| formula | system | functional | remark | result |
|---|---|---|---|---|
| short-circuited TiN(111)/wz-Al<sub>0.67</sub>Sc<sub>0.33</sub>N(0001)/TiN(111) heterostructure with each electrode terminated by its Ti plane | 8 cation planes thick, ordered alloy with zigzag chains of the rarer cation, rock-salt TiN strained to fit the film, single domain, with 1/3 F added for each outermost cation at its top interface, polarized toward the top interface | r2SCAN+rVV10 | not checked against measurements; the electrode is strained by up to 5.6% | out-of-plane zero-field polarization of the structure in the film's middle (counted from the layered hexagonal structure) 109.3 μC/cm²; electric displacement field in the film's middle 111.4 μC/cm²; out-of-plane strain in the film's middle (relative to the bulk at the same in-plane lattice) 0.6 % |
| bottom Mo(110) / wurtzite Al<sub>0.67</sub>Sc<sub>0.33</sub>N (0001) / top W(110) capacitor at short circuit | 8 cation planes thick, ordered alloy with zigzag chains of the rarer cation, bcc Mo and bcc W strained to fit the film, abrupt single-domain model, polarized toward the top interface | r2SCAN+rVV10 | not checked against measurements | out-of-plane zero-field polarization of the structure in the film's middle (counted from the layered hexagonal structure) 109.4 μC/cm²; electric displacement field in the film's middle 110.6 μC/cm²; out-of-plane strain in the film's middle (relative to the bulk at the same in-plane lattice) 0.4 %; mean out-of-plane polar cation-anion offset in the bulk 0.50 Å |
| a shorted capacitor of tetragonal (P42/nmc) Hf0.5Zr0.5O2 (100) between Pt(110) electrodes | 8 cation planes thick, ordered alloy, clamped to the polar phase's lattice, pseudocubic indices, fourfold axis in the plane along the polar phase's long axis, fcc Pt strained to fit the film, abrupt single-domain model | r2SCAN+rVV10 | not checked against measurements; the electrode is strained by up to 5.7%; an electrode reconstructed | out-of-plane zero-field polarization of the structure in the film's middle (counted from cubic fluorite) 0.2 μC/cm²; electric displacement field in the film's middle 0.1 μC/cm²; out-of-plane strain in the film's middle (relative to the bulk at the same in-plane lattice) 0.4 % |
| polar orthorhombic Hf<sub>0.5</sub>Zr<sub>0.5</sub>O<sub>2</sub>(111) thin film (space group Pca2_1) with iridium (111) top and bottom electrodes shorted together | 6 cation planes thick, ordered alloy, fcc Ir strained to fit the film, abrupt single-domain model, polarization counted from cubic fluorite, with 1/2 O removed and 1/2 F added for each outermost cation at its top interface, polarized toward the top interface | r2SCAN+rVV10 | not checked against measurements | out-of-plane zero-field polarization of the structure in the film's middle (counted from cubic fluorite) 31.9 μC/cm²; electric displacement field in the film's middle 31.9 μC/cm²; out-of-plane strain in the film's middle (relative to the bulk at the same in-plane lattice) 0.0 %; mean out-of-plane polar cation-anion offset in the bulk 0.17 Å |
| TaN/o-Hf<sub>0.5</sub>Zr<sub>0.5</sub>O<sub>2</sub>/TaN stack in short circuit ((001)-oriented Pca2_1 film, Ta-terminated (111) electrodes) | 8 cation planes thick, ordered alloy, rock-salt TaN strained to fit the film, abrupt single-domain model, polarization counted from cubic fluorite, with 1/2 O added and 1/2 H added for each outermost cation at its top interface, polarized toward the top interface | r2SCAN+rVV10 | not checked against measurements; an electrode reconstructed | out-of-plane zero-field polarization of the structure in the film's middle (counted from cubic fluorite) 57.0 μC/cm²; electric displacement field in the film's middle 57.9 μC/cm²; out-of-plane strain in the film's middle (relative to the bulk at the same in-plane lattice) -0.1 % |
| a shorted capacitor of polar (Pca21) Hf0.5Zr0.5O2 (001) between Ni(111) electrodes | 8 cation planes thick, ordered alloy, fcc Ni strained to fit the film, abrupt single-domain model, polarization counted from cubic fluorite | r2SCAN+rVV10 | not checked against measurements | out-of-plane zero-field polarization of the structure in the film's middle (counted from cubic fluorite) 60.8 μC/cm²; electric displacement field in the film's middle 62.7 μC/cm²; out-of-plane strain in the film's middle (relative to the bulk at the same in-plane lattice) -0.4 %; mean out-of-plane polar cation-anion offset in the bulk 0.29 Å |
| short-circuited Ru/wz-AlN/Ru heterostructure with all layers (0001)-oriented | 8 cation planes thick, hcp Ru strained to fit the film, abrupt single-domain model, with 1/3 N removed for each outermost cation at its top interface, polarized toward the top interface | r2SCAN+rVV10 | not checked against measurements | out-of-plane zero-field polarization of the structure in the film's middle (counted from the layered hexagonal structure) 127.8 μC/cm²; electric displacement field in the film's middle 122.0 μC/cm²; out-of-plane strain in the film's middle (relative to the bulk at the same in-plane lattice) -0.6 %; mean out-of-plane polar cation-anion offset in the bulk 0.59 Å |
| a shorted capacitor of wurtzite Al0.86B0.14N (0001) between N-ended VN(111) electrodes | 8 cation planes thick, ordered alloy with zigzag chains of the rarer cation, rock-salt VN strained to fit the film, single domain | r2SCAN+rVV10 | not checked against measurements; an electrode reconstructed; an interface reacted | out-of-plane zero-field polarization of the structure in the film's middle (counted from the layered hexagonal structure) 137.8 μC/cm²; out-of-plane strain in the film's middle (relative to the bulk at the same in-plane lattice) 0.0 % |
| w-AlN(0001) capacitor (Pt(111) electrodes, shorted, V = 0) | 8 cation planes thick, fcc Pt strained to fit the film, abrupt single-domain model, with 1/3 N removed for each outermost cation at its top interface, polarized away from the top interface | r2SCAN+rVV10 | not checked against measurements; an electrode reconstructed | out-of-plane zero-field polarization of the structure in the film's middle (counted from the layered hexagonal structure) 136.6 μC/cm²; electric displacement field in the film's middle 137.8 μC/cm²; out-of-plane strain in the film's middle (relative to the bulk at the same in-plane lattice) 0.2 % |
| shorted metal-ferroelectric-metal structure of Pca2_1 HfO<sub>2</sub>(001) with Mo(110) as top and bottom electrodes | 8 cation planes thick, bcc Mo strained to fit the film, abrupt single-domain model, polarization counted from cubic fluorite, with 1 O removed for each outermost cation at its top interface, polarized toward the top interface | r2SCAN+rVV10 | not checked against measurements | out-of-plane zero-field polarization of the structure in the film's middle (counted from cubic fluorite) 44.3 μC/cm²; electric displacement field in the film's middle 41.6 μC/cm²; out-of-plane strain in the film's middle (relative to the bulk at the same in-plane lattice) 0.4 %; mean out-of-plane polar cation-anion offset in the bulk 0.29 Å |
| RuO<sub>2</sub>/o-Hf<sub>0.5</sub>Zr<sub>0.5</sub>O<sub>2</sub>/RuO<sub>2</sub> stack in short circuit ((001)-oriented Pca2_1 film, O-terminated (100) electrodes) | 8 cation planes thick, ordered alloy, rutile RuO2 strained to fit the film, abrupt single-domain model, polarization counted from cubic fluorite, with 1 O added for each outermost cation at its top interface, polarized toward the top interface | r2SCAN+rVV10 | not checked against measurements; carriers spilled into the film in r2SCAN+rVV10, so barriers and fields reflect a pinned band edge, not the interface | out-of-plane zero-field polarization of the structure in the film's middle (counted from cubic fluorite) 67.9 μC/cm²; electric displacement field in the film's middle 71.8 μC/cm² |
| TiN/o-HfO<sub>2</sub>/TiN stack in short circuit ((001)-oriented Pca2_1 film, Ti-terminated (111) electrodes) | 8 cation planes thick, rock-salt TiN strained to fit the film, abrupt single-domain model, polarization counted from cubic fluorite, with 1/2 O removed for each outermost cation at its top interface, polarized away from the top interface | r2SCAN+rVV10 | not checked against measurements | out-of-plane zero-field polarization of the structure in the film's middle (counted from cubic fluorite) 54.4 μC/cm²; electric displacement field in the film's middle 54.4 μC/cm²; out-of-plane strain in the film's middle (relative to the bulk at the same in-plane lattice) -0.1 %; mean out-of-plane polar cation-anion offset in the bulk 0.29 Å |